Calculated properties

[r2SCAN with half a core hole] amorphous multicomponent oxide with In, Ga and Zn cations in a mole ratio of 2:3:1, O atom (neighbours Ga at 1.82 Å (which has 4 O), Ga at 1.85 Å (5 O), In at 2.22 Å (6 O)), pristine, quenched model 3, 1 eV broadening, energies calibrated against the measured ZnO peak (remark: such values missed their lab check; a learned potential made the glass): O K-edge absorption onset at a cross section of 0.25 Mb = 532.52 eV, centre of gravity of the oxygen K-edge X-ray absorption spectrum over 528–548 eV = 539.12 eV, photon energy hν of the single maximum in the O K-edge photoabsorption cross-section = 537.1 eV
[HSE06 ΔSCF on r2SCAN+rVV10 geometries] a-InGaZnO4 functionalized with OH at 6.9 groups/nm², In atom (bonded to 3 N, and to O of the surface) of intact adsorbed In(NMe2)3, at a coverage of 0.86/nm² (remark: not checked against measurements; one small patch, and a learned potential made the glass; the surface is metastable, as it has a lower form): core-level In 3d5/2 binding-energy shift (relative to In bonded to 3 N in gaseous In(NMe2)3) = 0.06 eV
[LDA on r2SCAN+rVV10 geometries] zero-bias junction of FE HfO2(001) (Pca2_1) with O-terminated IrO2(100) on both sides, 8 cation planes thick, rutile IrO2 strained to fit the film, abrupt single-domain model, polarization counted from cubic fluorite, polarized from bottom to top, with one O moved from the film's outermost layer into the electrode at the top interface, one per 79 Å², neutral cell (remark: the same calculation in r2SCAN+rVV10 missed its lab check; the electrode is strained by up to 5.1%; the film became distorted at an interface): energy to transfer that O atom into the electrode = 6.07 eV
[LAK on r2SCAN geometries] rutile GeO2 (P42/mnm) doped with Cl on 1.04% of the O sites (7.5×10²⁰ cm⁻³), neutral dopants in a periodic supercell, undoped r2SCAN lattice parameters, without SOC (remark: the same calculation in HSE06 missed its lab check): Burstein–Moss shift of the undoped host at the same electron concentration in the rigid-band approximation = 1.024 eV, rigid-band conductivity effective mass of the pure host at the same free-electron density = 0.415 m0, bare plasma frequency ωp of the pristine host under rigid-band n-type doping to the same carrier density = 1.57 eV
[PBE0-D4//rev-vdW-DF2] solid Tl(C12H28NP2S2) (C12H28NP2S2 has SMILES CC(C)P(=S)(N=P([S-])(C(C)C)C(C)C)C(C)C), molecular solid crystallizing in P-1, primitive cell containing 2 formula units (remark: the same calculation in rev-vdW-DF2 missed its lab check on differences between like compounds; melting and decomposition are ignored; this method overstates metal-organics' vapor pressures, on average over tenfold; the crystal's vibrations may need more k-points): base-10 logarithm of the vapor pressure in Pa at 25 °C = -6.1, base-10 logarithm of the vapor pressure in Pa at 150 °C = 1.0, base-10 logarithm of the vapor pressure in Pa at 200 °C = 2.8, base-10 logarithm of the vapor pressure in Pa at 250 °C = 4.2, sublimation temperature at 1 Torr vapor pressure = 453 K
[r2SCAN+rVV10 on rev-vdW-DF2 geometries] pristine AlN(10-10), ordered monolayer of the carboxylic acid C12H24O2 (R-COOH → RCOO* + H*, R = undecyl, H* on a surface anion), 2.59 × 10¹⁴ molecules/cm², 2 per cell (remark: this kind of calculation missed its lab check; such changes were mostly too negative): Φ_coated − Φ_uncoated (step in E_vac at zero band bending) = -1.46 eV
[harmonic transition-state theory on r2SCAN+rVV10//rev-vdW-DF2] *RhCl(CO)2 → *Rh(CO)2 + *Cl over Rh(100) (remark: the same calculation in rev-vdW-DF2 missed its lab check on barriers; it probably has a faster way to split): log10 kf(200 °C) in s⁻¹ = 11.8, log10 kf(300 °C) in s⁻¹ = 11.9, log10 kf(400 °C) in s⁻¹ = 12.0, log10 of the reverse rate constant in s⁻¹ at 300 °C, per site at unit coverages = 6.9, common logarithm of the reaction probability per molecule striking the surface from the gas at 300 °C = 0.0
[DFT-HSE06] o-hafnia (Pca2_1, orthorhombic), complex of interstitial hydrogen and a fluorine substitutional on oxygen, charge -1, spin 1/2, on the O site with 3 Hf at a mean 2.10 Å, about C1 symmetry, nucleus: H with 3 Hf at 1.98 to 2.19 Å, 1 F at 2.09 Å and 1 O at 2.22 Å, part of the defect, 1.98 Å from the atom with the most spin (remark: this charge is never the stable one; the electron may be partly the host's own): weakest principal component of the ¹H hyperfine interaction = -9.00 MHz, ¹H A-tensor principal component of second-largest magnitude = -23.1 MHz, largest-magnitude eigenvalue of A(¹H) = -30.2 MHz
[rev-vdW-DF2//r2SCAN+rVV10] hydroxylated (0001) surface of wurtzite-type ZnO, bearing 5.6 bridging OH groups per square nanometre, reaction O-H* + O-Zn(OH)* → (O)2Zn* + H2O (condensation; following O-H* + ZnMe2 → O-ZnMe* + CH4 and then O-ZnMe* + H2O → O-Zn(OH)* + CH4; the grafted Zn is bonded to one O and one OH of the surface), lateral cell area of 1.08 nm² (remark: not checked against measurements; may be largely strain; the polar slab has an unscreened field): net reaction energy to the desorbed, separated products = 1.89 eV, E_rxn, adsorbed final state, no desorption = 1.04 eV, desorption energy of the gaseous product = 0.85 eV
[binary-encounter-Bethe (BEB) theory on G0W0 levels//ωB97X-D3(BJ)] gaseous TaHF4, name: tetrafluorohydridotantalum (remark: not checked against measurements): total ionization cross section at an incident electron energy of 15 eV = 0.142 Å², total ionization cross section at an incident electron energy of 20 eV = 1.43 Å², total ionization cross section at an incident electron energy of 30 eV = 4.18 Å², total ionization cross section at an incident electron energy of 50 eV = 6.99 Å², total ionization cross section at an incident electron energy of 70 eV = 8.24 Å², total ionization cross section at an incident electron energy of 100 eV = 8.80 Å²
[DD-PBE0 on HSE06 geometries] gallium(III) nitride, interstitial molybdenum, charge +1, spin 1/2, about C3v symmetry, nucleus: Ga with 4 N at 1.93 to 1.95 Å, 3.78 Å from the atom with the most spin, mean of 3 alike: net spin within the atom's Voronoi cell = 0.003 electrons
[G0W0@ωB97X-D3(BJ)//ωB97X-D3(BJ)] gaseous RuO2H, name: hydridodioxoruthenium (remark: not checked against measurements): ionization energy of occupied level 13, counted from the highest, degenerate levels grouped = 29.9 eV
[DFT (LDA)] tetragonal HfO2 in P42/nmc with non-compensating O vacancies at 1.56% of the O sites, Hf32O63 supercell in its lowest-energy orientation, clamped to the 0% biaxially strained (001) plane of the polar phase (remark: the same calculation in r2SCAN+rVV10 missed its lab check): relative energy (polar Pca2_1 film = 0) = 74.7 meV per formula unit
[HSE06 on r2SCAN+rVV10 geometries] barium-doped Hf0.5Zr0.5O2, monoclinic P21/c polymorph, 3.12% cation-site substitution, 1.56% of O sites vacant as compensation, εxx = εyy = -3% referred to the polar phase's (001) plane, this phase's own lowest-energy orientation, one SQS realization, Zr16Hf15BaO63 (remark: not checked against measurements): ΔE_HOMO relative to the polar Pca2_1 film, aligned at the anions = -0.04 eV, CBO with respect to the polar Pca21 film, aligned at the anions = -0.21 eV
[HSE06//r2SCAN+rVV10] clean InP(110) surface after uptake of 1.4 Br atoms/nm², reaction 1/2 Br2(g) → Br(surface), A = 1.47 nm² per surface cell (remark: r2SCAN+rVV10 missed its lab check on metals): mean energy of reaction for building up this coverage from zero = -1.24 eV
[HSE06 on r2SCAN geometries] amorphous In-Zn oxide (In:Zn = 1:1), O atom (bonded to 3 In and 1 Zn at 2.00 to 2.64 Å), defect-free, quenched sample 6 (remark: such values missed their lab check; a learned potential made the glass): ¹⁷O C_Q = 1.48 MHz
[rev-vdW-DF2] surface reaction Al(N(CH3)2)F(ads) → Al(N(CH3)2)(ads) + F(ads) on RuAl(110) with Al/Ru termination (remark: this method puts whole depositions too far uphill): energy of reaction with all species adsorbed separately = 0.95 eV
[DFT-HSE06] alpha-quartz SiO2 (P3221), Al on Si's site next to Al on Si's site, in its lowest form at each charge (remark: the supercell may bias an open shell's anisotropy; not checked against measurements): P_min (q = +1, EF at VBM), lowest principal value of the elastic dipole tensor Pij (P > 0 for expansion) = -8.1 eV, median eigenvalue of Pij for q = +1 and EF = Ev (positive = lattice expansion) = 7.1 eV, largest elastic dipole eigenvalue at charge +1, Fermi energy at the valence-band maximum (positive if the lattice expands) = 13.4 eV
[DFT-HSE06] O vacancy with 2 N replacing 2 neighboring O near the a-SiO2/a-InGaZnO4 interface (model 2), within non-crystalline InGaZnO4, 1.3 Å from interface no. 2 (remark: one site in one model; a metastable level; the glass itself may hold the carrier; a nearby site is lower; a lower state of another sort isn't counted; the defect moves or rebonds away from this site; includes a wider rearrangement of the stack; an unsure charge correction; a broken-symmetry spin state; this method missed its lab check): thermodynamic transition level ε(+5/+4) relative to the valence band maximum of amorphous InGaZnO4 = 2.09 eV, thermodynamic transition level ε(+4/+3) relative to the valence band maximum of amorphous InGaZnO4 = 1.76 eV
[r2SCAN on r2SCAN+rVV10 geometries] clean α-Al2O3(0001) surface, C atom (bonded to O and Co; C-O 1.17 Å, C-Co 1.74 Å; one of 2 alike) of intact adsorbed dicobalt hexacarbonyl tert-butylacetylene, at a coverage of 0.73/nm² (remark: a bond of the surface opens): ground-state Bader charge of C = 0.96 e
[PBEsol ΔSCF on r2SCAN+rVV10 geometries] In2O3(111) (bixbyite, hydroxylated, bridging OH: 3.4 nm⁻²), C atom (in C4H10Ga; bonded to 2 H, C and Ga; C-C 1.53 Å, C-Ga 1.97 Å) of the adsorbed product of the step O-H* + GaEt3 → O-GaEt2* + C2H6, at a coverage of 0.56/nm² (remark: not checked against measurements; the product may have lower forms): core-level C 1s binding-energy shift relative to C bonded to 2 H, C and Ga in gaseous GaEt3 = -1.74 eV
[LC-ωPBE-D3(BJ)/SMD//B3LYP-D4] Si–O bond cleavage in SiF3-OSiH3 (a cluster model of SiO2) by HF2⁻ in aqueous solution, no added explicit waters, c(etchant) = 1 mol dm⁻³, via an associative pathway (remark: this method missed its lab check; with so few waters the separated reactants lie too high, so the etchant seems too reactive): relative Gibbs energy of intermediate 1 (adduct, 25 °C, separated reactants = 0) = -23.8 kJ/mol, Gibbs free energy ΔG at 25 °C of the second transition state, in which the Si–F bond forms and hydrogen is transferred, referenced to infinitely separated reactants = 36.2 kJ/mol, free energy of intermediate 2 (an adduct) with respect to the isolated reactants at 25 °C = -37.2 kJ/mol, ΔG‡ for Si-O bond cleavage via TS3 measured from the separated reactants at 25 °C = -25.1 kJ/mol, ΔG(separated reactants → product complex) at 25 °C = -42.3 kJ/mol
[RPBE] F at the Rh/SiO2 coincidence phase boundary, (111) plane of Rh against the O-terminated (0001) plane of α-quartz SiO2, 1 solute per 0.81 nm², 13:4 surface unit cell match, twist angle 13.9°, SiO2 strain -1.5% and -1.5% (remark: the same calculation in r2SCAN missed its lab check; an idealized interface, with no sites tried inside the SiO2; a lower, rearranged form isn't counted; the fracture surfaces are metastable; the bare oxygen-rich face may have a lower form): effect of solute on work of separation, per solute atom, Rice-Wang (positive = cohesion-enhancing, negative = embrittling), Rh-side fracture surface carrying the solute = -1.40 eV
[DFT (LDA)] Sr5Ti4O13:La,Na (RP structure, 1 La_Sr and 1 Na_Sr per 2 f.u.), most stable ordering found, relaxed to zero stress, space group C2, a ≤ b in the undistorted Ruddlesden-Popper cell, single domain at 0 K, clamped lattice (remark: the same calculation in r2SCAN+rVV10 missed its lab check; a very soft mode makes the permittivity uncertain along one axis; functionals disagree on whether it's polar; the cell is polar, so this may be a frozen ferroelectric's response; its symmetry isn't settled): lowest principal value of the static dielectric constant κ = 27.7, intermediate principal value of the static permittivity tensor = 150, maximum principal static relative permittivity = 196
[DD-PBE0 on HSE06 geometries] HZO (Pc, monoclinic), complex of a tantalum substitutional on hafnium and a fluorine substitutional on oxygen, polar orthorhombic phase, Hf and Zr in alternate (001) planes, charge -1, spin 1/2, on the O site with 2 Hf and 2 Zr at a mean 2.19 Å, about C1 symmetry, nucleus: O with 1 Hf at 2.09 Å, 1 Ta at 2.09 Å and 1 Zr at 2.13 Å, 2.09 Å from the atom with the most spin (remark: this charge is never the stable one): ¹⁷O isotropic hyperfine coupling constant = -9.48 MHz, anisotropic ¹⁷O hyperfine coupling constant b (A∥ = a + 2b) = -5.90 MHz, ¹⁷O quadrupole coupling constant = 2.51 MHz, net spin within the atom's Voronoi cell = 0.067 electrons
[PBEsol on r2SCAN geometries] hexagonal vanadium aluminum carbide (P6_3/mmc, hexagonal), vacancy-assisted tantalum migration, occupying the Al lattice site, associated with a missing Al atom (remark: not checked against measurements): impurity–vacancy binding energy (positive if attractive) = 0.00 eV
[r2SCAN+rVV10] HF adsorbed at 1.0 nm⁻² on fluorinated bixbyite Y2O3(111) bearing 3.1 bridge-bonded F per nm², A = 1.94 nm² per surface cell: initial mean Bader charge of surface O later bonded to 1 added H = -1.46 e, mean atoms-in-molecules (AIM) Bader charge after the modification for surface O having 1 added H in its coordination shell = -1.36 e, dbb(O–Y), mean over intact back bonds, before modification, surface O bonded to 1 added H = 2.209 angstrom, mean d(O–Y) of intact back bonds, post-modification, surface O with 1 added H = 2.442 angstrom
[DFT-r2SCAN] crystalline GaAlAs2 (P-4m2) with 3.4×10²⁰ cm⁻³ of Si impurities at 3.12% Al-site occupancy, atomically ordered alloy, neutral dopants on a regular lattice, r2SCAN cell of the dopant-free crystal, SOC off (remark: not checked against measurements): free electrons per dopant = 1
[rev-vdW-DF2] the reaction H2O* + I* → HI* + OH* on Al-terminated Ni2Al3(10-11) (remark: this method missed its lab check; a lower minimum lies just before the saddle): energy barrier measured from the isolated adsorbed reactants = 0.80 eV
[DFT-HSE06] zircon-type hafnium orthosilicate, complex of a nitrogen substitutional on oxygen and a fluorine substitutional on oxygen, charge +1, spin 1/2, about Cs symmetry, nucleus: N with 1 Si at 1.74 Å and 2 Hf at 2.19 to 2.28 Å, part of the defect and with the most spin: p-orbital spin population in the atom's PAW sphere = 0.541 electrons
[PBEsol on rescaled r2SCAN geometries] ScAl (Pm-3m), interstitial S, most stable site, S next to 2 Al and 4 Sc, S taken from S2 gas (remark: not checked against measurements): E_sol (no ZPE) = -1.22 eV, solution energy E_sol with r²SCAN ZPE = -1.17 eV
[r2SCAN+rVV10] bare Ru(0001), band of the antisymmetric C-H stretch of CH3 bonded to O (2 modes per cell) at the reacting site before the step OMe* + H* → MeOH (earlier: MeOH dissociates at a bond to H), 1.0 nm² cell (remark: not checked against measurements): IR intensity per cell with the field normal to the surface = 0.0 km/mol